Relaxed structures from a DFT study of a Ga dangling bond (backed by three N) near the interface of Al2SiO5 on GaN(0001)

They can include metastable forms and reference structures, such as a clean host or a free molecule. Learned potentials proposed many of the starting structures, and made any amorphous part.

A reaction's end (Al30Ga75H6N75O76Si15), relaxed in r2SCAN:
277
Lattice="11.4785 0 0 -0.4415 11.47 0 0.5053 -0.5656 23.5528" pbc="T T T"
N 3.585 0.928 0.029
N 7.237 8.611 0.042
N 0.993 10.139 0.041
N 0.467 1.669 0.065
N 2.695 3.968 0.083
N 8.073 5.557 0.077
N 10.281 7.85 0.061
N 9.381 10.876 0.077
Ga 8.457 0.727 0.502
Ga 5.382 1.5 0.495
Ga 3.635 7.539 0.533
Ga 7.569 3.739 0.552
Ga 4.506 4.52 0.579
Ga 1.414 5.299 0.625
Ga 9.876 6.007 0.606
Ga 6.694 6.831 0.622
Ga 5.845 9.836 0.561
Ga 2.817 10.558 0.59
Ga 2.243 2.198 0.689
Ga 10.687 3.01 0.651
Ga 0.584 8.334 0.656
Ga 8.936 9.084 0.722
Ga -0.332 11.383 0.72
N 8.47 0.689 2.483
N 5.395 1.448 2.477
N 7.596 3.743 2.518
N 4.508 4.5 2.55
N 3.614 7.564 2.53
N 5.845 9.883 2.528
N 2.291 2.194 2.614
N 10.689 2.983 2.596
N 1.425 5.297 2.579
N 9.825 6.041 2.566
N 6.722 6.812 2.58
N 0.561 8.335 2.589
N 8.946 9.102 2.638
N 2.755 10.62 2.553
N -0.347 11.38 2.637
Ga 6.713 0.19 3.168
Ga 3.643 0.926 3.195
Ga 8.909 2.47 3.175
Ga 5.831 3.231 3.162
Ga 2.748 4 3.193
Ga 11.141 4.771 3.215
Ga 8.046 5.528 3.179
Ga 4.944 6.291 3.167
Ga 1.883 7.064 3.231
Ga 10.273 7.817 3.231
Ga 7.155 8.596 3.203
Ga 4.077 9.342 3.174
Ga 1.002 10.117 3.237
Ga 9.349 10.899 3.227
Ga 0.527 1.702 3.252
N 6.719 0.186 5.13
N 8.922 2.463 5.132
N 5.832 3.231 5.122
N 8.049 5.524 5.138
N 4.943 6.291 5.127
N 4.068 9.352 5.139
N 3.629 0.931 5.155
N 0.536 1.695 5.199
N 2.74 3.99 5.152
N 11.142 4.762 5.162
N 1.867 7.064 5.178
N 10.268 7.83 5.178
N 7.156 8.595 5.156
N 0.986 10.122 5.187
N 9.363 10.892 5.174
Ga 11.571 -0.09 5.835
Ga 8.481 0.691 5.796
Ga 5.39 1.456 5.778
Ga 2.31 2.21 5.81
Ga 10.684 2.98 5.787
Ga 7.596 3.737 5.765
Ga 4.508 4.51 5.767
Ga 1.431 5.273 5.796
Ga 9.817 6.039 5.779
Ga 6.706 6.798 5.758
Ga 3.642 7.568 5.793
Ga 0.555 8.342 5.83
Ga 8.924 9.1 5.795
Ga 5.825 9.869 5.78
Ga 2.753 10.619 5.82
N 8.493 0.686 7.749
N 5.377 1.461 7.727
N 10.691 2.981 7.739
N 7.599 3.732 7.72
N 4.5 4.508 7.72
N 1.434 5.276 7.744
N 9.83 6.043 7.724
N 6.7 6.791 7.707
N 3.643 7.562 7.74
N 5.819 9.872 7.732
N 11.56 -0.098 7.805
N 2.302 2.204 7.781
N 0.567 8.357 7.786
N 8.927 9.092 7.752
N 2.743 10.614 7.787
Ga 6.71 0.195 8.344
Ga 8.049 5.534 8.306
Ga 7.141 8.576 8.339
Ga 3.635 0.921 8.411
Ga 0.518 1.701 8.39
Ga 8.933 2.474 8.379
Ga 5.819 3.248 8.36
Ga 2.751 4.006 8.391
Ga 11.15 4.762 8.361
Ga 4.942 6.277 8.393
Ga 1.889 7.057 8.396
Ga 10.274 7.827 8.373
Ga 4.067 9.326 8.423
Ga 9.34 10.863 8.434
Ga 0.987 10.135 8.481
N 8.072 5.547 10.232
N 6.7 0.222 10.27
N 8.944 2.486 10.343
N 5.811 3.262 10.309
N 11.166 4.761 10.313
N 4.936 6.249 10.35
N 1.901 7.052 10.331
N 10.308 7.823 10.318
N 7.111 8.558 10.268
N 3.629 0.911 10.386
N 0.495 1.705 10.353
N 2.741 4.005 10.36
N 4.066 9.296 10.377
N 9.293 10.843 10.425
N 0.972 10.17 10.501
Ga 5.396 1.466 10.932
Ga 2.281 2.208 10.883
Ga 7.594 3.795 10.852
Ga 9.826 6.045 10.855
Ga 6.71 6.772 10.885
Ga 5.836 9.879 10.895
Ga 11.474 -0.042 11.039
Ga 8.426 0.709 10.97
Ga 10.692 3.016 10.989
Ga 4.499 4.504 11.049
Ga 1.434 5.296 10.97
Ga 0.593 8.316 10.972
Ga 8.862 8.992 10.986
Ga 3.651 7.516 11.112
Ga 2.81 10.584 11.114
H 8.817 8.497 12.451
H 10.41 9.381 12.616
O 6.084 10.307 12.607
O 2.221 2.119 12.744
O 7.56 3.834 12.702
O 9.787 5.702 12.701
O 6.834 6.405 12.671
H 10.869 9.962 12.707
O 8.317 1.086 12.84
O 5.443 1.794 12.797
O 0.995 8.082 12.79
O 11.057 0.485 12.899
O 11.091 3.203 12.89
O 4.174 4.141 12.919
O 1.216 5.429 12.876
O 3.63 7.051 12.889
O 3.29 10.36 12.881
Al 7.088 2.268 13.408
Al 0.611 1.84 13.527
Al 11.137 4.873 13.496
Al 8.189 5.427 13.513
Al 3.852 2.214 13.599
Al 2.216 6.626 13.791
Al 9.494 0.242 13.901
O 8.234 10.076 14.024
Si 6.521 10.065 14.102
Si 0.594 8.714 14.23
Al 6.335 7.03 14.274
O 1.271 10.169 14.418
Si 2.833 10.753 14.362
Si 4.304 4.723 14.457
O 3.413 0.852 14.599
O 8.1 6.998 14.641
O 5.991 8.65 14.648
O 10.57 8.478 14.694
O 5.584 5.565 14.848
O 8.808 4.461 14.858
Al 8.851 8.569 14.901
O 7.105 2.42 15.076
O 4.098 3.208 15.135
O 2.983 5.477 15.107
O 1.34 7.537 15.134
O 6.526 -0.286 15.154
O 0.79 1.756 15.2
O 11.207 5.301 15.269
O 9.728 0.791 15.484
O 3.541 10.262 15.82
Si 9.779 4.79 16.034
Al 0.109 6.818 16.399
O 8.649 9.265 16.433
Al 5.633 -0.372 16.631
Al 1.07 0.848 16.581
Si 6.677 2.449 16.574
O 5.313 1.523 16.831
Al 3.635 2.42 16.773
O 10.131 3.41 16.875
O 0.76 10.593 16.872
Al 9.505 1.41 17.032
O 1.793 3.518 16.992
Al 2.786 5.067 16.972
O 9.672 6.143 16.953
O 6.621 3.903 17.22
O 2.702 0.987 17.296
O 1.449 6.183 17.418
Al 2.667 10.644 17.377
O 7.777 1.616 17.522
O 11.188 8.153 17.464
Al 0.254 3.274 17.727
O 4.029 3.91 17.746
O 3.881 6.63 17.698
O 6.703 6.796 17.738
Si 8.156 9.721 17.846
O 6.543 10.143 17.759
O 11.319 1.416 17.892
Si 0.404 9.452 17.993
Al 8.427 6.745 18.232
O 2.039 9.084 18.204
O 4.224 10.813 18.189
O 9.371 -0.259 18.252
Al 2.386 7.337 18.443
Si 5.312 6.916 18.527
Al 5.58 4.103 18.595
O 8.441 8.456 18.831
O 11.33 4.109 19.202
Al 5.445 10.078 19.212
O 11.261 10.235 19.224
Al 10.753 0.179 19.264
O 8.824 5.313 19.272
O 4.967 8.321 19.284
Al 7.545 1.733 19.382
O 9.173 2.544 19.421
O 6.206 2.827 19.634
O 5.381 5.6 19.554
Si 9.755 4.091 19.666
O 7.088 0.088 19.963
O 2.062 6.97 20.051
O 10.681 0.913 20.919
O 5.345 10.036 21.081
O 1.75 -0.364 21.31
O 7.672 1.984 21.337
O 1.419 2.568 21.302
O 10.101 3.814 21.297
O 2.327 4.73 21.3
O 9.385 7.306 21.297
O 6.353 7.502 21.345
O 8.039 9.862 21.341
O 4.612 2.619 21.409
O 2.926 9.047 21.361
Si 6.243 2.941 21.509
Al 0.456 4.234 21.546
O 6.7 4.484 21.497
Al 5.669 5.88 21.504
O 0.274 6.026 21.466
Si 2.42 6.358 21.491
O 4.051 6.685 21.5
Al 4.607 8.443 21.519
O 0.229 8.653 21.45
Si 6.752 10.809 21.478
Al 9.436 2.143 21.559
Al 7.929 8.144 21.692
Al 0.834 0.996 21.765
Al 3.05 3.21 21.788
Si 1.518 9.596 21.817
Si 10.871 7.319 21.855
H 4.039 0.363 22.561
H 8.539 5.002 22.609
H 9.891 10.234 22.611
N 7.177 -0.336 23.253
N 9.464 1.936 23.445
N 6.315 2.696 23.415
N 2.312 6.526 23.367
N 11.691 4.171 23.503
N 5.473 5.72 23.527
N 4.628 8.742 23.491

A reaction's end (Al30Ga75H6N75O76Si15), relaxed in r2SCAN:
277
Lattice="11.4785 0 0 -0.4415 11.47 0 0.5053 -0.5656 23.5528" pbc="T T T"
N 3.594 0.932 0.028
N 7.244 8.617 0.037
N 1.002 10.145 0.037
N 0.476 1.672 0.057
N 2.704 3.974 0.086
N 8.083 5.565 0.074
N 10.289 7.855 0.064
N 9.388 10.883 0.074
Ga 8.463 0.736 0.495
Ga 5.39 1.504 0.497
Ga 7.577 3.746 0.545
Ga 3.647 7.542 0.543
Ga 10.692 3.012 0.644
Ga 4.516 4.527 0.585
Ga 1.426 5.305 0.634
Ga 9.882 6.015 0.613
Ga 6.704 6.839 0.623
Ga 5.854 9.842 0.56
Ga 2.827 10.563 0.589
Ga 2.252 2.202 0.688
Ga 0.592 8.34 0.655
Ga 8.942 9.092 0.719
Ga -0.323 11.389 0.715
N 8.478 0.705 2.477
N 5.404 1.462 2.477
N 7.604 3.761 2.513
N 3.627 7.575 2.539
N 5.856 9.894 2.525
N 2.304 2.208 2.611
N 10.699 2.997 2.588
N 4.519 4.516 2.556
N 1.437 5.31 2.584
N 9.833 6.055 2.571
N 6.732 6.828 2.581
N 0.572 8.345 2.587
N 8.956 9.115 2.635
N 2.77 10.632 2.551
N -0.334 11.393 2.632
Ga 6.72 0.201 3.164
Ga 3.653 0.939 3.195
Ga 0.538 1.72 3.241
Ga 8.918 2.489 3.165
Ga 5.842 3.245 3.163
Ga 2.761 4.014 3.197
Ga 11.151 4.784 3.215
Ga 8.053 5.545 3.185
Ga 4.959 6.305 3.179
Ga 1.895 7.077 3.236
Ga 10.284 7.832 3.23
Ga 7.165 8.61 3.205
Ga 4.092 9.355 3.181
Ga 1.017 10.128 3.23
Ga 9.359 10.914 3.219
N 6.722 0.2 5.125
N 8.933 2.498 5.119
N 5.843 3.252 5.124
N 8.055 5.554 5.146
N 4.964 6.315 5.141
N 4.089 9.371 5.148
N 3.64 0.951 5.154
N 0.552 1.725 5.184
N 2.756 4.013 5.156
N 11.154 4.785 5.161
N 1.882 7.084 5.182
N 10.28 7.85 5.178
N 7.169 8.617 5.158
N 1.006 10.137 5.175
N 9.375 10.916 5.165
Ga 11.597 -0.063 5.803
Ga 8.484 0.724 5.765
Ga 5.4 1.477 5.777
Ga 2.324 2.233 5.809
Ga 10.697 3.002 5.781
Ga 7.606 3.765 5.766
Ga 4.523 4.535 5.776
Ga 1.443 5.294 5.798
Ga 9.827 6.06 5.781
Ga 6.722 6.831 5.786
Ga 3.656 7.589 5.802
Ga 0.567 8.362 5.828
Ga 8.936 9.121 5.792
Ga 5.847 9.886 5.799
Ga 2.77 10.638 5.819
N 8.486 0.741 7.701
N 5.388 1.487 7.728
N 10.706 3.006 7.732
N 7.604 3.77 7.721
N 4.516 4.545 7.731
N 1.446 5.301 7.747
N 9.837 6.065 7.726
N 6.721 6.844 7.747
N 3.657 7.587 7.749
N 8.949 9.129 7.746
N 11.603 -0.06 7.754
N 2.321 2.234 7.779
N 0.576 8.378 7.784
N 5.851 9.887 7.761
N 2.764 10.634 7.785
Ga 6.727 0.224 8.34
Ga 8.058 5.564 8.323
Ga 9.368 10.941 8.335
Ga 3.647 0.943 8.41
Ga 0.537 1.726 8.385
Ga 8.942 2.512 8.362
Ga 5.828 3.274 8.364
Ga 2.765 4.033 8.396
Ga 11.161 4.787 8.361
Ga 4.959 6.312 8.415
Ga 1.901 7.083 8.398
Ga 10.282 7.849 8.371
Ga 7.193 8.621 8.409
Ga 4.088 9.35 8.433
Ga 0.999 10.162 8.463
N 9.335 11.01 10.249
N 6.721 0.253 10.267
N 0.52 1.727 10.346
N 8.951 2.546 10.325
N 5.812 3.287 10.314
N 11.174 4.784 10.314
N 8.071 5.574 10.254
N 1.907 7.08 10.333
N 10.305 7.828 10.317
N 3.64 0.929 10.385
N 2.753 4.034 10.367
N 4.959 6.294 10.377
N 7.235 8.626 10.394
N 4.098 9.318 10.384
N 0.98 10.189 10.476
Ga 8.456 0.767 10.918
Ga 5.404 1.485 10.93
Ga 2.294 2.232 10.887
Ga 7.592 3.817 10.86
Ga 9.828 6.051 10.87
Ga 6.736 6.811 10.922
Ga 5.868 9.917 10.92
Ga 11.487 -0.034 11.03
Ga 10.71 3.028 10.971
Ga 1.44 5.325 10.966
Ga 0.584 8.346 10.953
Ga 9.044 9.203 10.958
Ga 4.508 4.534 11.061
Ga 3.648 7.549 11.132
Ga 2.817 10.6 11.109
H 9.762 9.59 12.297
H 8.371 7.682 12.621
H 9.094 7.853 12.626
O 5.939 10.361 12.643
O 2.224 2.089 12.748
O 7.555 3.782 12.711
O 9.762 5.619 12.718
O 6.805 6.355 12.712
O 8.347 1.026 12.812
O 5.443 1.785 12.798
O 0.925 8.149 12.763
O 11.091 0.387 12.884
O 11.1 3.153 12.88
O 4.155 4.139 12.921
O 1.181 5.444 12.87
O 3.567 7.061 12.903
O 3.231 10.343 12.882
Al 7.108 2.199 13.404
Al 0.605 1.775 13.515
Al 11.136 4.817 13.495
Al 8.156 5.353 13.54
Al 3.851 2.188 13.602
Al 9.503 0.088 13.84
Al 2.158 6.632 13.806
O 8.111 9.972 13.982
Si 6.421 10.025 14.105
Si 0.509 8.763 14.197
Al 6.299 6.977 14.329
Si 2.814 10.734 14.373
Si 4.252 4.707 14.461
O 10.449 8.7 14.521
O 1.258 10.169 14.457
O 3.423 0.831 14.614
O 5.891 8.597 14.615
O 8.054 6.95 14.717
O 8.745 4.414 14.899
O 5.535 5.526 14.888
Al 8.781 8.55 14.916
O 7.095 2.351 15.075
O 4.055 3.193 15.137
O 2.933 5.473 15.11
O 1.17 7.513 15.097
O 6.491 -0.337 15.189
O 0.758 1.718 15.194
O 11.181 5.226 15.273
O 9.706 0.661 15.435
O 3.516 10.235 15.836
Si 9.755 4.723 16.041
Al 0.085 6.736 16.438
O 8.604 9.233 16.447
Al 1.053 0.801 16.565
Si 6.667 2.413 16.572
Al 5.592 -0.396 16.654
O 5.296 1.499 16.844
Al 3.611 2.39 16.773
O 10.102 3.327 16.849
O 0.738 10.558 16.887
Al 9.483 1.313 16.972
O 1.774 3.487 16.986
Al 2.77 5.032 16.979
O 9.683 6.082 16.967
O 6.606 3.87 17.21
O 2.678 0.955 17.292
O 1.45 6.164 17.43
O 11.141 8.127 17.416
Al 2.634 10.611 17.388
O 7.779 1.59 17.52
Al 11.704 3.213 17.7
O 3.88 6.605 17.696
O 6.695 6.775 17.735
O 4.011 3.881 17.75
O 6.515 10.115 17.781
O 11.297 1.362 17.874
Si 8.125 9.69 17.864
Si 0.369 9.405 17.985
O 9.351 -0.294 18.245
Al 8.418 6.718 18.236
O 2.005 9.041 18.202
O 4.188 10.785 18.211
Si 5.307 6.894 18.53
Al 2.397 7.313 18.453
Al 5.569 4.08 18.59
O 8.426 8.426 18.845
O 11.306 4.097 19.142
Al 5.42 10.059 19.227
O 11.221 10.176 19.222
Al 10.74 0.141 19.258
O 8.81 5.298 19.283
O 4.951 8.297 19.289
Al 7.54 1.72 19.38
O 9.159 2.536 19.46
O 6.204 2.816 19.635
O 5.376 5.577 19.553
Si 9.758 4.082 19.663
O 7.075 0.081 19.961
O 2.067 6.958 20.06
O 10.684 0.897 20.906
O 5.349 10.023 21.087
O 1.749 -0.37 21.293
O 7.661 1.962 21.348
O 1.42 2.569 21.305
O 10.13 3.81 21.29
O 2.331 4.727 21.313
O 9.393 7.306 21.298
O 6.362 7.494 21.341
O 8.041 9.865 21.334
O 4.613 2.607 21.414
O 2.933 9.042 21.36
Al 9.435 2.14 21.533
Si 6.244 2.931 21.514
O 6.704 4.474 21.499
Al 5.678 5.871 21.508
O 0.276 6.021 21.47
Si 2.43 6.354 21.502
O 4.06 6.676 21.505
Al 4.613 8.432 21.528
O 0.24 8.647 21.452
Si 6.753 10.81 21.476
Al 0.464 4.234 21.58
Al 7.935 8.146 21.685
Al 0.835 0.992 21.755
Al 3.055 3.206 21.793
Si 1.526 9.594 21.814
Si 10.877 7.317 21.858
H 4.051 0.37 22.56
H 8.553 5.014 22.606
H 9.898 10.24 22.607
N 7.181 -0.335 23.252
N 9.471 1.942 23.43
N 6.319 2.7 23.42
N 2.321 6.529 23.372
N 11.7 4.178 23.517
N 5.484 5.724 23.531
N 4.636 8.742 23.493

A reaction's end (Al30Ga75H6N75O76Si15), relaxed in r2SCAN:
277
Lattice="11.4785 0 0 -0.4415 11.47 0 0.5053 -0.5656 23.5528" pbc="T T T"
N 3.587 0.917 0.028
N 7.238 8.598 0.036
N 0.997 10.128 0.039
N 0.468 1.657 0.062
N 2.695 3.957 0.085
N 8.075 5.547 0.075
N 10.284 7.84 0.063
N 9.383 10.865 0.075
Ga 8.459 0.719 0.495
Ga 5.384 1.489 0.495
Ga 7.57 3.728 0.546
Ga 3.637 7.526 0.535
Ga 10.686 2.998 0.647
Ga 4.507 4.51 0.579
Ga 1.418 5.291 0.63
Ga 9.876 5.999 0.61
Ga 6.694 6.82 0.62
Ga 5.849 9.824 0.559
Ga 2.82 10.547 0.59
Ga 2.244 2.186 0.688
Ga 0.588 8.323 0.656
Ga 8.935 9.074 0.718
Ga -0.33 11.371 0.717
N 8.472 0.68 2.478
N 5.396 1.439 2.476
N 7.597 3.734 2.514
N 3.616 7.554 2.532
N 5.847 9.872 2.525
N 2.293 2.185 2.612
N 10.69 2.974 2.592
N 4.51 4.492 2.55
N 1.427 5.289 2.582
N 9.826 6.032 2.568
N 6.722 6.803 2.579
N 0.563 8.325 2.589
N 8.947 9.092 2.636
N 2.758 10.61 2.552
N -0.345 11.37 2.634
Ga 6.715 0.179 3.164
Ga 3.645 0.917 3.193
Ga 0.529 1.693 3.246
Ga 8.91 2.461 3.169
Ga 5.832 3.222 3.159
Ga 2.751 3.99 3.192
Ga 11.143 4.761 3.215
Ga 8.046 5.519 3.179
Ga 4.945 6.282 3.169
Ga 1.885 7.055 3.234
Ga 10.274 7.809 3.229
Ga 7.156 8.586 3.203
Ga 4.08 9.332 3.174
Ga 1.005 10.106 3.235
Ga 9.35 10.889 3.222
N 6.72 0.174 5.126
N 8.924 2.456 5.125
N 5.832 3.223 5.119
N 8.049 5.517 5.138
N 4.944 6.284 5.13
N 4.072 9.343 5.14
N 3.631 0.923 5.152
N 0.539 1.688 5.191
N 2.743 3.983 5.151
N 11.144 4.753 5.162
N 1.869 7.057 5.181
N 10.269 7.821 5.177
N 7.157 8.587 5.157
N 0.989 10.111 5.183
N 9.365 10.882 5.17
Ga 11.576 -0.097 5.823
Ga 8.481 0.684 5.787
Ga 5.392 1.447 5.773
Ga 2.312 2.203 5.806
Ga 10.686 2.969 5.782
Ga 7.597 3.728 5.76
Ga 4.51 4.503 5.768
Ga 1.434 5.266 5.793
Ga 9.817 6.031 5.779
Ga 6.707 6.792 5.761
Ga 3.643 7.562 5.798
Ga 0.554 8.334 5.83
Ga 8.926 9.09 5.794
Ga 5.828 9.86 5.785
Ga 2.757 10.61 5.816
N 8.493 0.683 7.736
N 5.381 1.452 7.721
N 10.695 2.967 7.732
N 7.599 3.722 7.714
N 4.501 4.505 7.723
N 1.438 5.272 7.742
N 9.828 6.032 7.725
N 6.7 6.788 7.711
N 3.641 7.559 7.747
N 5.821 9.862 7.741
N 11.571 -0.102 7.786
N 2.306 2.199 7.776
N 0.561 8.35 7.788
N 8.931 9.084 7.751
N 2.747 10.606 7.781
Ga 6.715 0.188 8.344
Ga 11.154 4.748 8.347
Ga 8.043 5.522 8.301
Ga 7.149 8.57 8.349
Ga 3.639 0.914 8.402
Ga 0.525 1.69 8.388
Ga 8.935 2.467 8.373
Ga 5.819 3.239 8.355
Ga 2.751 3.999 8.391
Ga 4.943 6.275 8.398
Ga 1.885 7.055 8.396
Ga 10.271 7.814 8.381
Ga 4.066 9.323 8.434
Ga 9.35 10.867 8.405
Ga 0.991 10.131 8.472
N 8.056 5.526 10.225
N 6.711 0.216 10.271
N 8.95 2.483 10.338
N 5.805 3.253 10.3
N 11.176 4.737 10.293
N 1.889 7.056 10.334
N 10.299 7.793 10.336
N 7.134 8.554 10.287
N 3.637 0.906 10.368
N 0.51 1.683 10.352
N 2.737 4.001 10.366
N 4.937 6.255 10.359
N 4.064 9.297 10.394
N 9.314 10.864 10.374
N 0.982 10.167 10.486
Ga 9.817 5.991 10.842
Ga 5.397 1.455 10.93
Ga 2.293 2.195 10.884
Ga 7.587 3.772 10.855
Ga 6.718 6.767 10.891
Ga 5.844 9.873 10.898
Ga 11.487 -0.072 11.035
Ga 8.443 0.704 10.961
Ga 10.706 2.993 10.977
Ga 4.5 4.502 11.038
Ga 1.427 5.3 10.954
Ga 0.588 8.327 10.976
Ga 8.895 9.034 10.966
Ga 3.639 7.516 11.117
Ga 2.817 10.597 11.134
H 8.929 8.845 12.476
O 9.715 5.369 12.627
O 6.05 10.298 12.611
O 2.273 2.051 12.75
O 7.495 3.774 12.705
O 6.863 6.393 12.682
O 8.365 1.055 12.835
O 5.447 1.786 12.793
O 1.078 8.33 12.788
O 11.107 0.341 12.895
O 11.167 3.1 12.876
O 4.168 4.173 12.908
O 1.127 5.519 12.853
O 3.561 7.058 12.89
H 10.118 7.711 12.894
O 3.348 10.558 12.903
H 10.632 7.207 13.033
Al 7.098 2.197 13.417
Al 0.657 1.723 13.512
Al 11.143 4.762 13.48
Al 8.149 5.333 13.488
Al 3.891 2.276 13.604
Al 2.124 6.708 13.789
Al 9.536 0.161 13.895
Si 6.457 10.066 14.116
O 8.137 10.103 14.074
Si 0.585 8.938 14.221
Al 6.427 7.061 14.297
Si 4.285 4.816 14.432
Si 2.933 10.874 14.414
O 10.536 9.158 14.533
O 1.399 10.299 14.491
O 8.215 7.081 14.572
O 3.519 0.972 14.728
O 5.948 8.643 14.658
O 5.578 5.635 14.836
O 8.644 4.495 14.948
Al 8.897 8.68 14.884
O 7.117 2.372 15.085
O 4.115 3.304 15.13
O 2.941 5.545 15.081
O 1.085 7.578 15.08
O 6.454 -0.277 15.151
O 0.807 1.692 15.185
O 11.141 5.238 15.236
O 9.737 0.762 15.468
O 3.582 10.306 15.868
Si 9.725 4.762 16.034
Al 11.554 6.756 16.452
O 8.642 9.183 16.477
Al 1.065 0.822 16.591
Si 6.681 2.439 16.579
Al 5.627 -0.374 16.666
Al 3.652 2.366 16.692
O 5.321 1.515 16.848
O 10.087 3.372 16.852
O 1.731 3.53 16.93
Al 2.767 5.029 16.945
O 0.762 10.578 16.906
Al 9.496 1.383 17.009
O 9.704 6.12 16.969
O 6.594 3.891 17.22
O 2.688 0.986 17.32
O 1.463 6.186 17.4
O 11.155 8.147 17.439
Al 2.662 10.647 17.416
O 7.781 1.608 17.532
Al 11.699 3.254 17.698
O 3.983 3.858 17.732
O 3.894 6.602 17.679
O 6.715 6.787 17.727
O 6.534 10.133 17.762
O 11.3 1.398 17.885
Si 8.146 9.699 17.868
Si 0.395 9.423 18
O 9.364 -0.283 18.249
Al 8.428 6.747 18.243
O 2.033 9.055 18.205
O 4.217 10.816 18.237
Al 2.418 7.318 18.439
Si 5.32 6.891 18.512
Al 5.532 4.061 18.587
O 8.418 8.447 18.877
O 11.308 4.111 19.159
Al 5.443 10.054 19.224
O 11.244 10.198 19.234
Al 10.748 0.153 19.26
O 8.818 5.313 19.277
O 4.965 8.296 19.27
Al 7.538 1.721 19.388
O 9.161 2.544 19.45
O 5.375 5.573 19.538
O 6.192 2.806 19.635
Si 9.753 4.092 19.666
O 7.096 0.071 19.968
O 2.068 6.947 20.041
O 10.681 0.9 20.91
O 5.356 10.01 21.085
O 1.751 -0.377 21.305
O 7.663 1.968 21.343
O 1.413 2.559 21.307
O 10.119 3.813 21.293
O 2.328 4.715 21.305
O 9.393 7.287 21.299
O 6.356 7.483 21.338
O 4.607 2.601 21.415
O 2.929 9.033 21.358
O 8.048 9.85 21.35
Al 9.434 2.14 21.54
Si 6.237 2.925 21.509
O 6.696 4.468 21.495
Al 5.667 5.863 21.496
O 0.291 6.019 21.471
Si 2.416 6.344 21.488
O 4.051 6.669 21.498
Al 4.609 8.424 21.527
O 0.235 8.64 21.451
Si 6.759 10.794 21.481
Al 0.462 4.224 21.571
Al 7.934 8.128 21.682
Al 0.831 0.982 21.76
Al 3.048 3.195 21.791
Si 1.522 9.585 21.816
Si 10.877 7.308 21.86
H 4.042 0.352 22.56
H 8.543 4.995 22.607
H 9.891 10.222 22.609
N 7.179 -0.348 23.254
N 9.466 1.928 23.433
N 6.313 2.685 23.417
N 2.316 6.515 23.368
N 11.693 4.163 23.513
N 5.474 5.708 23.525
N 4.63 8.729 23.492
